GGA-PBEsol predicts that rhombohedral Ti$_2$Mg$_5$ (R-3m, no. 166) has an enthalpy of formation of 0.1 eV/atom.